- CsSbSe2 (space group C2/c): r²SCAN+rVV10 heat of formation -0.81 eV per atom
- CaLuIr3Si (space group R-3m): r2SCAN volume 16.9 Å³ per atom